DFT results

HSE06 hybrid DFT run on MgGa2SiN4 (Pmn21) finished: computed minimum direct band gap = 4.54 eV, calculated density = 4.69 g/cm^3, E_compound − E_competing phases = 5 meV per atom
RPBE run on NbRu6Ga5(010) surface (Cmmm) finished: ΔE_H (RPBE) = -0.35 eV, ΔE_S (RPBE) = -1.474 eV, hydrogen adsorption energy minus sulfur adsorption energy calculated with the RPBE functional = 1.12 eV
r2SCAN meta-GGA run on Ba6IrO2 (C2/m) finished: modulus of rigidity (G) = 5 GPa, Young's modulus E = 14 GPa
RPA, on RPBE's structures run on MnPd3Cu4(001) surface (Immm) finished: E_ads(H) from the RPA = -0.47 eV
r2SCAN meta-GGA run on ternary skutterudite Ge3Ir2S3 (R-3) finished: computed bandgap = 1.19 eV
HSEsol run on ordered Mg0.125Cd0.875In2Br4 (C2/m) finished: formation energy = -0.84 eV/atom
r2SCAN meta-GGA run on orthorhombic AgInS2 finished: formation energy = -0.58 eV/atom
r2SCAN meta-GGA run on Ti2In2N (R-3m) finished: modulus of rigidity (G) = 57 GPa, Young's modulus E = 145 GPa
HSE06+D3 run on BiGaSe3 (Ama2) finished: formation energy = -0.51 eV/atom
r²SCAN+rVV10 run on YCu(221) surface (Pm-3m) finished: surface formation energy = 1.44 J m-2
r2SCAN meta-GGA run on Gd5Y3O12 (C2/c) (remark: the magnetic order is undecided) finished: site magnetic moment (max.) = 6.85 μB, saturation magnetisation μ_0M_s = 0.00 T, energy of the lowest non-ferromagnetic order relative to the ferromagnetic state = -4 meV per magnetic atom
r²SCAN+U+rVV10 run on Nb3MoO8 (Cm) finished: modulus of rigidity (G) = 45 GPa, Young's modulus E = 125 GPa
r²SCAN+rVV10 run on Te4O9 (R-3) finished: calculated density = 5.98 g/cm^3, E_compound − E_competing phases = -6 meV per atom, E_coh = 3.84 eV/atom; vs experimental value: density = 5.9 g/cm³ (single crystal)
r2SCAN meta-GGA run on Ruddlesden-Popper Ba2ZrO4, As in an interstitial position (remark: with one O atom pushed out of its site) finished: interstitial arsenic binding energy = -3.84 eV, relaxation volume of one As interstitial = 28.3 Å3
r²SCAN+rVV10 run on sulvanite Cu3NbTe4 (P-43m) finished: bulk elastic modulus = 38 GPa
r²SCAN+U run on MgV2O4 (I41/a) finished: surface oxygen vacancy formation energy = 5.40 eV
r2SCAN meta-GGA run on La2RhAl4Si2(001) surface (I4/mmm) finished: work function = 2.20 eV
the study of adsorption in BEEF-vdW (on RPBE's structures) run on Zr3ON(0001) surface (R-3) finished: BEEF-vdW ensemble uncertainty in the H adsorption energy = 0.10 eV
r2SCAN meta-GGA run on NaCeSe2 (R-3m) finished: formation energy = -1.98 eV/atom
r²SCAN+rVV10 run on Sc2OsRh (Fm-3m) finished: modulus of rigidity (G) = 77 GPa, Young's modulus E = 201 GPa
r²SCAN+rVV10 run on Ga(SH)S (Pna21) finished: calculated density = 2.99 g/cm^3, E_compound − E_competing phases = 11 meV per atom, E_coh = 3.43 eV/atom
RPBE run on Ta3ZnN(130) surface (Cmcm) finished: ΔE_H (RPBE) = -0.93 eV, OH adsorption energy (RPBE) = -1.196 eV, DFT-RPBE adsorption energy of atomic hydrogen minus that of OH = 0.26 eV
r²SCAN+rVV10 run on Pb27Ti2WO33 (P1) finished: cell volume per atom = 18.1 Å3/atom
r2SCAN meta-GGA run on Bi3SbTe6 (R3m) finished: net spin moment = 0.00 μ_B/atom